Task: estimate the DFT (PBEsol) result for Y substituting for La in LaCuO3 in R-3c (1 in 8).
Answer: substitution energy 0.35 eV

Task: estimate the HSE06 hybrid DFT result for the (100) surface of triclinic CuClI in #2 (12.0-Å-thick slab) (remark: doubtful: it includes the strain energy of another functional's geometry).
Answer: surface energy 0.32 J/m²